Calculated properties

* AuLaPb (P63mc): PBEsol (remark: without LO-TO splitting) highest-frequency Γ mode without LO–TO splitting 137 cm⁻¹
* Pb4SSe2SnTe2 (C2/m): AM05 calculated Eg 0.33 eV